Simulation summary

When TeS₂ (tellurium disulfide) (#166) is calculated with AMSET (on r2SCAN's bands), the μn (photodiode) is 129.5 cm²/(V s) and the μp in the photodiode is 10.8 cm²/(V s). We ran r²SCAN on Ca₂Rh₃Ge (#166) and found that its rms electron velocity at the Fermi level is 5.04 10⁵ m/s, its plasma frequency along the a axis is 3.75 eV, its plasma frequency along the b axis is 3.75 eV and its plasma frequency ωp along c is 5.00 eV. When orthorhombic manganese orthovanadate is calculated with Boltzmann equation in r2SCAN+U (remark: without scattering by spins), the ratio of maximum to minimum directional lattice thermal conductivity at 300 K from the Boltzmann transport equation with r2SCAN+U is 1.23, the lattice thermal conductivity along the least conductive direction at 300 K (BTE, r2SCAN+U) is 3.68 W/mK and the mean phonon thermal conductivity κph at 300 K calculated using r2SCAN with a Hubbard U correction is 4.10 W/mK. When InGeSe (#166) is calculated with vdW-DF-cx, the net magnetic moment μ is 0.00 μB per atom.